Fm-3m Cu(100) on Cmc21 Y3GaO6(110) was studied in r2SCAN+rVV10, where its shortest interatomic distance across the interface equals 2.10 Å and its interface dipole (ID) equals 1.69 eV.
Within r2SCAN+rVV10, a cubic Y$_{3}$Al$_{5}$O$_{12}$(110)/cubic TiNiSn(110) stack is found to have a W$_{sep}$ of 2.16 J/m², a shortest interatomic distance across the interface of 1.85 Å and an interface dipole (ID) of -1.79 eV.
a tetragonal BaWO$_{4}$(101)/hexagonal MoSe$_{2}$(0001) stack, coincidence cell 2 was studied in r2SCAN+rVV10, where its W$_{sep}$ equals 0.289 J/m², its shortest interatomic distance across the interface equals 3.11 Å and its interface dipole (ID) equals -0.379 eV.
Within r2SCAN+rVV10, a hexagonal YCu$_{5}$(10$\bar{1}$0)/tetragonal Sr$_{4}$P$_{2}$O(001) stack, coincidence cell 4 is found to have a shortest interatomic distance across the interface of 2.29 Å and an interface dipole (ID) of 2.02 eV.
Within r2SCAN+rVV10 with HSE06 band edges, β′-NbRu(101)/zircon-type HfSiO$_{4}$(110) (remark: this method failed a lab check: a barrier's change between two metals on one substrate) is found to have a Schottky barrier Φ$_{n}$ of 2.49 eV and a Schottky barrier Φ$_{p}$ of 4.80 eV.
Within r2SCAN+rVV10 with HSE06 band edges, Pnma Pt2Ge3(100) on P-4m2 InGaSb2(100) [zincblende (110)] (remark: this method failed a lab check: a barrier's change between two metals on one substrate) is found to have a Schottky barrier Φ$_{n}$ of -0.0189 eV and a Schottky barrier Φ$_{p}$ of 0.131 eV.
a fcc Au(110)/D03 Fe$_{3}$Si(110) stack was studied in r2SCAN+rVV10, where its W$_{sep}$ equals 2.97 J/m², its shortest interatomic distance across the interface equals 2.58 Å and its ΔΦ (Au relative to Fe$_{3}$Si) equals 0.227 eV.
Within r2SCAN+rVV10, a hexagonal TaB$_{2}$(10$\bar{1}$2)/wurtz-stannite AgCd$_{2}$GaS$_{4}$(100) stack (remark: this method failed a lab check: work of separation) is found to have a W$_{sep}$ of 2.15 J/m².
a cubic TlBr(110)/cubic BaSnO$_{3}$(110) stack, coincidence cell 2 was studied in r2SCAN+rVV10, where its W$_{sep}$ equals 1.04 J/m², its shortest interatomic distance across the interface equals 2.59 Å and its interface dipole (ID) equals -0.466 eV.
an orthorhombic BaTiO$_{3}$(100)/cubic BaSnO$_{3}$(110) junction, coincidence cell 3 was studied in r2SCAN+rVV10 with HSE06 band edges, where its valence band discontinuity ΔE$_{v}$ (positive if higher in BaTiO$_{3}$) equals 0.348 eV and its conduction band discontinuity ΔE$_{c}$ (positive if higher in BaTiO$_{3}$) equals 1.28 eV.
Within r2SCAN+rVV10 with HSE06 band edges, a tetragonal Ba$_{2}$ZnN$_{2}$(110)/tetragonal CuGaSe$_{2}$(101) junction is found to have a valence band discontinuity ΔE$_{v}$ (positive if higher in Ba$_{2}$ZnN$_{2}$) of -0.386 eV and a conduction band discontinuity ΔE$_{c}$ (positive if higher in Ba$_{2}$ZnN$_{2}$) of -0.566 eV.
Within r2SCAN+rVV10 with HSE06 band edges, monolayer WSi$_{2}$N$_{4}$ stacked on monolayer PtSeS (remark: this method failed a lab check: barrier for holes) is found to have a valence band discontinuity ΔE$_{v}$ (positive if higher in PtSeS) of -1.01 eV.
a cubic NaBr(100)/cubic GaAs(110) junction was studied in r2SCAN+rVV10 with HSE06 band edges, where its valence band discontinuity ΔE$_{v}$ (positive if higher in NaBr) equals -2.29 eV and its conduction band discontinuity ΔE$_{c}$ (positive if higher in NaBr) equals 1.74 eV.
Sc on InAlP2(001) was studied in DFT-r2SCAN, where its interface energy E$_{int}$ equals -2.62 J/m².
a hexagonal BaAgP(10$\bar{1}$2)/cubic GaSb(110) junction was studied in r2SCAN+rVV10 with HSE06 band edges, where its valence band discontinuity ΔE$_{v}$ (positive if higher in BaAgP) equals 0.0416 eV and its conduction band discontinuity ΔE$_{c}$ (positive if higher in BaAgP) equals 0.162 eV.
Within r2SCAN+rVV10 with HSE06 band edges, monolayer PdS$_{2}$ stacked on monolayer ZrSSe is found to have a conduction band discontinuity ΔE$_{c}$ (positive if higher in PdS$_{2}$) of 0.898 eV.
a film of Ta$_{0.7}$Hf$_{0.3}$O$_{2.35}$ on 4H-SiC was studied in DFT-r2SCAN (remark: a learned potential made the glass), where its density of the dielectric equals 7.26 g/cm3 and its optical permittivity of the dielectric equals 3.92.
Within r2SCAN+rVV10 with HSE06 band edges, a tetragonal InGaAs$_{2}$(100) [zincblende (110)]/trigonal SiO$_{2}$(10$\bar{1}$1) junction, coincidence cell 2 is found to have a valence band discontinuity ΔE$_{v}$ (positive if higher in InGaAs$_{2}$) of 3.55 eV and a conduction band discontinuity ΔE$_{c}$ (positive if higher in InGaAs$_{2}$) of -3.76 eV.
Within r2SCAN+rVV10 with HSE06 band edges, a hexagonal BN(0001)/α-Mg$_{3}$Sb$_{2}$(10$\bar{1}$1) junction is found to have a valence band discontinuity ΔE$_{v}$ (positive if higher in BN) of -3.63 eV and a conduction band discontinuity ΔE$_{c}$ (positive if higher in BN) of 1.37 eV.
an orthorhombic Cu$_{2}$SnTe$_{3}$(101)/emplectite BiCuS$_{2}$(001) stack was studied in r2SCAN+rVV10 (remark: this method failed a lab check: work of separation), where its W$_{sep}$ equals 0.643 J/m².
Within r2SCAN+rVV10 with HSE06 band edges, a rhombohedral CsICl$_{2}$(01$\bar{1}$2)/tetragonal CuGaSe$_{2}$(101) junction is found to have a valence band discontinuity ΔE$_{v}$ (positive if higher in CsICl$_{2}$) of -0.953 eV and a conduction band discontinuity ΔE$_{c}$ (positive if higher in CsICl$_{2}$) of 0.889 eV.
Within r2SCAN+rVV10, a CrB-type NiB(110)/perovskite LaRhO$_{3}$(001) stack is found to have a shortest interatomic distance across the interface of 1.42 Å and an interface dipole (ID) of 0.685 eV.
monolayer PtSeTe stacked on monolayer PtSeS was studied in r2SCAN+rVV10 with HSE06 band edges, where its conduction band discontinuity ΔE$_{c}$ (positive if higher in PtSeTe) equals 0.555 eV.
a tetragonal Cu$_{2}$ZnSiTe$_{4}$(001)/zinc-blende AlSb(110) junction was studied in r2SCAN+rVV10 with HSE06 band edges, where its valence band discontinuity ΔE$_{v}$ (positive if higher in Cu$_{2}$ZnSiTe$_{4}$) equals 0.0964 eV and its conduction band discontinuity ΔE$_{c}$ (positive if higher in Cu$_{2}$ZnSiTe$_{4}$) equals -0.579 eV.
Within r2SCAN+rVV10 with HSE06 band edges, an orthorhombic Ag$_{2}$SO$_{4}$(011)/cubic CoAl$_{2}$O$_{4}$(110) junction is found to have a valence band discontinuity ΔE$_{v}$ (positive if higher in Ag$_{2}$SO$_{4}$) of -0.737 eV and a conduction band discontinuity ΔE$_{c}$ (positive if higher in Ag$_{2}$SO$_{4}$) of -2.66 eV.
Fm-3m LiI(100) on Fm-3m PbS(100), fit 2 was studied in r2SCAN+rVV10, where its W$_{sep}$ equals 0.294 J/m², its shortest interatomic distance across the interface equals 2.52 Å and its interface dipole (ID) equals 0.138 eV.
Within r2SCAN+rVV10, a cubic SrS(100)/tetragonal Ba$_{3}$In$_{2}$O$_{6}$(001) stack, coincidence cell 2 is found to have a W$_{sep}$ of 0.511 J/m², a shortest interatomic distance across the interface of 2.68 Å and an interface dipole (ID) of 0.798 eV.
a cubic TiN(100)/cubic NbO(100) stack was studied in r2SCAN+rVV10, where its W$_{sep}$ equals 4.14 J/m², its shortest interatomic distance across the interface equals 2.16 Å and its ΔΦ (TiN relative to NbO) equals -0.581 eV.
Within r2SCAN+rVV10, Fm-3m Au(110) on Imma MgB7(010), fit 2 (remark: this method failed a lab check: work of separation) is found to have a W$_{sep}$ of 3.02 J/m².
Within r2SCAN+rVV10 with HSE06 band edges, P4/nmm LaOBr(001) on R-3m KYS2(10-14) is found to have a valence band discontinuity ΔE$_{v}$ (positive if higher in LaOBr) of -1.96 eV and a conduction band discontinuity ΔE$_{c}$ (positive if higher in LaOBr) of -0.183 eV.
Ru on amorphous ZrO2 was studied in DFT-r2SCAN (remark: a learned potential made the glass; this method failed a lab check: effective work function on HfO₂), where its effective work function (EWF) equals 4.41 eV.
Within r2SCAN+rVV10, P63/mmc AuSn(10-11) on I-42m V3S(110) is found to have a W$_{sep}$ of 2.45 J/m², a shortest interatomic distance across the interface of 2.62 Å and a ΔΦ (AuSn relative to V$_{3}$S) of 1.06 eV.